Simulation summary

A surface Ru atom (bonded to 9 Ru, and to Cl of the adsorbate; 1.2 Å below the adsorbate-free surface's top heavy atom) beside intact adsorbed SiMe3Cl on 0.25 ML O(hcp)/Ru(0001)-(2×2) (surface coverage 0.99 nm⁻²) was studied in PBEsol ΔSCF on r2SCAN+rVV10 geometries (remark: its lab check passed, but had no case like this; at best metastable, as a reacted form is lower), where its Ru 3d5/2 XPS peak position on a Fermi-referenced binding-energy scale calibrated with one measured line equals 279.66 eV and its ruthenium 3d5/2 core-electron binding energy shift (ΔCEBE) from the same level in the substrate equals -0.33 eV.